Task: estimate the r2SCAN+rVV10 result for a 5-atom Rh cluster on θ-TaN(0001), with a full layer of NH in the places of the next N (lowest form found, unreacted with the surface) (remark: this method missed its lab check; rests on an intact structure that is metastable against reacting with the surface; the program warned about an electronic state; the slab's magnetism may be an artefact; an idealized termination).
Answer: excess energy per atom relative to the bulk metal 2.56 eV and average energy per atom needed to remove all atoms of the cluster from the surface to vacuum as free atoms 3.23 eV

Q: What does r2SCAN give for a native Ga interstitial complexed with an In dopant on a Ga site in gallium(III) nitride (charge +1, atom: Ga with 3 N at 1.90 to 2.13 Å and 5 Ga at 2.24 to 2.64 Å, part of the defect)?
A: The ground-state Bader charge of Ga is 0.81 e and the Bader charge difference Δq of Ga (defective minus pristine crystal) is -0.80 e.

Q: What does r2SCAN give for diffusion of the interstitial O along the coincidence interface of RuAl(110) with Si-terminated 3C-SiC(111) (13:20 coincidence cell, rotation angle 16.1°, SiC strained by 0.8% and -1.3%) (remark: this method missed its lab check; an idealized interface)?
A: The migration energy barrier in the [001] direction is 2.53 eV, the migration energy barrier in the [1-10] direction is 2.53 eV, the excess migration barrier over bulk for the easiest direction is 0.93 eV and the migration barrier in the easiest direction minus the bulk's, plus the segregation energy is -1.69 eV.

Q: What does HSE06 give for a Si atom (bonded to 3 C at 1.86 to 1.87 Å; 1.6 Å from the defect's centre; 0.8 Å into the 4H-SiC from the interface) at an O vacancy (charge +1; spin moment 1 μB; 0.6 Å into the amorphous SiO2 from the interface) in a stack of 4H-SiC(11-20) with an overlayer of SiO2 (remark: one small model of the interface)?
A: The ground-state intrinsic atomic orbital (IAO) charge on the silicon atom is 0.91 e.

Q: What does r2SCAN on HSE06 geometries give for a C dopant on an O site complexed with a C dopant on an Al site in sapphire (aluminum oxide) (charge 0, spin 1/2, about C1 symmetry, nucleus: O with 4 Al at 1.86 to 1.98 Å, 2.78 Å from the atom with the most spin) (remark: in a test radical the isotropic part was over 25% off the all-electron value)?
A: The isotropic hyperfine parameter a for ¹⁷O is -17.5 MHz and the anisotropic ¹⁷O hyperfine coupling constant b (A∥ = a + 2b) is -6.49 MHz.

Q: What does RPBE on rescaled r2SCAN geometries give for an extra He atom in amorphous Ru50Ta50 (in one cell, at the highest saddle of the easiest endless path, with nearby atoms Ta 1.97, Ta 2.08, Ta 2.09, Ta 2.52 Å away, without zero-point energy) (remark: not checked against measurements; a site's energy may be too low, if the glass itself settled; for H in metallic glasses such barriers are mostly above the measured ones; a learned potential made the glass)?
A: The diffusivity activation energy (E_a) is 1.37 eV.

Q: What does PBEsol give for a 5-atom Sb cluster on Ru(0001), with a full layer of H in fcc hollows (lowest form found, unreacted with the surface) (remark: the same calculation in r2SCAN+rVV10 missed its lab check; includes the adatoms' reaction with the surface's H; a larger cell may hold a lower, longer shape)?
A: The cluster binding energy per atom vs. separated adatoms on the surface (positive = bound) is -0.13 eV and the dissociation energy for loss of one atom as an isolated adatom is -0.25 eV.

Task: estimate the ωB97M-V/SMD//B3LYP-D4 result for the first intermediate in the aqueous cleavage of the Sc-O bond of Sc(OH)2(H2O)-OSc(OH)2(H2O) (a cluster model of Sc2O3) by HF2⁻ (3 further explicit waters, etchant at 1 mol/L, a path on which the metal first binds the new group; at this point: with the bond whole and a new group other than water on the metal).
Answer: Sc-O Wiberg bond order (bond to the leaving group) 0.42

Q: What does harmonic transition-state theory on r2SCAN+rVV10//rev-vdW-DF2 give for the reaction WCl6* → WCl5* + Cl* on Si-terminated tetragonal WSi2(112) precovered with 4.8 CH3 per nm² (1.24 nm² cell) (remark: the same calculation in rev-vdW-DF2 missed its lab check on clean surfaces' barriers; an adsorbed state may be short-lived; the barrier may be too high, as the path starts above the reactants' lowest state; the layer rearranges into a higher form than its reference, and a lower one may exist)?
A: The log10 of the reverse rate constant in s⁻¹ at 300 °C, per site at unit coverages is 8.2.

Task: estimate the r2SCAN + harmonic transition-state theory result for a Si₂Ge-back-bonded Ge dangling bond near the interface of SiO2 with strain-free Si0.75Ge0.25(001) (1.4 Å into the Si0.75Ge0.25 from interface 1, total charge +1, reaction: Ge-H + H on an anion → bare Ge + H2) (remark: one path at one site in one model; only H's modes are counted; no tunnelling; the same calculation in HSE06 missed its lab check).
Answer: KIE (k_H/k_D) of the reverse reaction at 125 °C 2.3 and KIE (k_H/k_D) of the reverse reaction at 400 °C 2.1

Q: What does r2SCAN give for an In atom (bonded to 6 O; 3.95 Å from the defect) at an O vacancy holding two H (charge 0; as two H on metals; the missing O was bonded to 1 In and 2 Ga; nearest metals Ga at 2.1 Å, In at 2.1 Å, Ga at 2.4 Å, Ga at 3.2 Å and In at 3.7 Å) in a-InGaZnO (In:Ga:Zn = 3:2:1) (remark: not checked against measurements; a learned potential made the glass; with the core hole its sign may differ)?
A: The In 1s XPS binding energy shift (initial-state approximation) referenced to the mean of all In sites in the defect-free film is -0.34 eV and the initial-state ΔBE(In 1s) vs. the same atom without the defect is -0.04 eV.

Task: estimate the r2SCAN result for Hf on Zr's site next to interstitial O in monoclinic ZrO2 (P21/c) (charge -2) (remark: such values missed their lab check, which had only other elements).
Answer: Zr 3d E_B(defective) − E_B(pristine) in the initial-state picture for an atom 2.1 Å from the defect centre -0.23 eV, Zr 3d E_B(defective) − E_B(pristine) in the initial-state picture for an atom 2.3 Å from the defect centre -0.50 eV and Zr 3d E_B(defective) − E_B(pristine) in the initial-state picture for an atom 3.7 Å from the defect centre -0.38 eV

Q: What does rev-vdW-DF2 give for atomic H adsorbed on Si-terminated tetragonal MoSi2(112) precovered with 1.8 C6H6 per nm² (in-plane cell area 1.65 nm²) (remark: this method missed its lab check on clean surfaces; an adsorbed state may be short-lived)?
A: The formation energy relative to H2(g) is -0.36 eV.

Q: What does LAK with a full core hole on r2SCAN geometries give for the mean spectrum of 8 random O atoms in a-In-Zn-O (cation ratio In:Zn = 1:2) (melt-quench model no. 1, without defects, 1 eV smearing, energy calibration from the experimental ZnO peak position) (remark: such values missed their lab check; a learned potential made the glass)?
A: The O K-edge absorption onset at a cross section of 0.25 Mb is 531.55 eV, the O K-edge XAS centroid (528–548 eV) is 538.34 eV, the position of the 1st of 2 absorption peaks at the O K edge is 534.1 eV and the E_peak (O K-edge XAS, 2nd of 2 peaks) is 537.0 eV.

Task: estimate the HSE06 on r2SCAN geometries result for a Zn atom (bonded to 5 O; 3.91 Å from the defect) at an O vacancy holding two H (charge +2; as one H on metal and a hydroxyl; the missing O was bonded to 1 Ga and 3 Zn; nearest metals Ga at 1.7 Å, Zn at 2.3 Å, Zn at 2.8 Å, Zn at 3.0 Å and Zn at 3.4 Å) in a-Ga-Zn-O (cation ratio Ga:Zn = 1:2) (remark: such values missed their lab check; a learned potential made the glass).
Answer: C_Q(⁶⁷Zn) -23.8 MHz

Q: What does PBEsol ΔSCF on r2SCAN+rVV10 geometries give for a Si atom (in CH3Cl2Si; bonded to C and 2 Cl, and to Si of the surface) of reacted SiMeCl3 (split into CH3Cl2Si (on Si and Ti) and Cl (on Ti)) on bare C54-phase TiSi2(001) (areal coverage of 0.64 per square nanometer) (remark: not checked against measurements; the thin slab distorts; the surface is metastable, as it has a lower form; other products may be lower)?
A: The core-level Si 2p3/2 binding-energy shift (relative to Si bonded to C and 3 Cl in gaseous SiMeCl3, after adding the adsorbate-free surface's work function) is -3.52 eV.